Simulation summary

r²SCAN+rVV10 gives CsKEu2I6 (Amm2) an electron effective mass of 0.61 m_e.